DFT results

At the GGA-PBEsol level, the (010) surface of ZrTiSi2 in P21/m (3.7 Å film) shows a mean density of states in a window of roughly ±0.2 eV centred on EF of 0.755 states/eV per atom.
At the DFT-LDA level, an I dopant on a Te site (I_Te) (site 2 of 5) in Li2SiMoTe6 in Cm (site fraction 1/18) (remark: doubtful) shows a cell spin magnetic moment of 0.001 Bohr magnetons and a largest local spin magnetic moment μ_spin of 0.000 Bohr magnetons.